Calculated properties

Compound; Space group; System; Theory; Remark; Result
bixbyite In2O3; Ia-3, no. 206; Mo incorporated on the In sublattice, C2-symmetric In site, charge +2, 1 unpaired electron, no free-carrier scattering, 1e20 defects/cm³; HSE06 (partly with r2SCAN force constants) + T-matrix and Boltzmann transport; "the same calculation in r2SCAN missed its lab check on dopants that give free carriers; the defect's scattering is probably a little low; leaves out scattering by the defect's spin or reorientation"; "average inverse relaxation time for phonon-defect scattering at 0.5 THz (force-constant change ΔK only) 0.029 ns⁻¹; average inverse relaxation time for phonon-defect scattering at 1 THz (force-constant change ΔK only) 0.44 ns⁻¹; average inverse relaxation time for phonon-defect scattering at 1.5 THz (force-constant change ΔK only) 2.2 ns⁻¹; average inverse relaxation time for phonon-defect scattering at 2 THz (force-constant change ΔK only) 7.9 ns⁻¹; average inverse relaxation time for phonon-defect scattering at 3 THz (force-constant change ΔK only) 73 ns⁻¹; average inverse relaxation time for phonon-defect scattering at 4 THz (force-constant change ΔK only) 78 ns⁻¹"
wurtzite GaN; P63mc; interstitial Fe, charge +3, 5 unpaired electrons, no free-carrier scattering, 1e20 defects/cm³; r2SCAN + T-matrix and Boltzmann transport; "this method missed its lab check on dopants that give free carriers; the defect's scattering is probably a little low; leaves out scattering by the defect's spin or reorientation"; "average inverse relaxation time for phonon-defect scattering at 1 THz (force-constant change ΔK only) 0.060 ns⁻¹; average inverse relaxation time for phonon-defect scattering at 1.5 THz (force-constant change ΔK only) 0.38 ns⁻¹; average inverse relaxation time for phonon-defect scattering at 2 THz (force-constant change ΔK only) 1.6 ns⁻¹; average inverse relaxation time for phonon-defect scattering at 3 THz (force-constant change ΔK only) 32 ns⁻¹; average inverse relaxation time for phonon-defect scattering at 4 THz (force-constant change ΔK only) 110 ns⁻¹; average inverse relaxation time for phonon-defect scattering at 6 THz (force-constant change ΔK only) 140 ns⁻¹"
beta-Ga2O3; C2/m; Mn on Ga's site, octahedral Ga site, charge +1, 3 unpaired electrons, no free-carrier scattering, 1e20 defects/cm³; HSE06 (partly with r2SCAN force constants) + T-matrix and Boltzmann transport; "the same calculation in r2SCAN missed its lab check on dopants that give free carriers; the defect's scattering is probably a little low; leaves out scattering by the defect's spin or reorientation; the longest shear waves are probably too slow"; average inverse relaxation time for phonon-defect scattering at 1 THz (force-constant change ΔK only) 0.053 ns⁻¹
wurtzite ZnO; P63mc, no. 186; Ce incorporated on the Zn sublattice, charge +2, no free-carrier scattering, 1e20 defects/cm³; r2SCAN + T-matrix and Boltzmann transport; "this method missed its lab check on dopants that give free carriers; the defect's scattering is probably a little low; the longest shear waves are probably too slow"; "average inverse relaxation time for phonon-defect scattering at 0.5 THz (force-constant change ΔK only) 0.55 ns⁻¹; average inverse relaxation time for phonon-defect scattering at 1 THz (force-constant change ΔK only) 6.2 ns⁻¹"